With PBEsol, we obtain for a v(F)⁰ center (5-fold site) in francium thallium fluoride (Fr₄TlF₅) (space group I4, tetragonal) (40-atom cell) a theoretical largest spacing between adjacent energy levels near the Fermi level of 3.058 eV and a theoretical ε(lowest unoccupied) − ε(highest occupied) of 0.709 eV.